At the r2SCAN level, Cu3Au-type Ni3In (+2% uniaxial strain along [110]) shows a net spin moment of 0.24 μB/atom.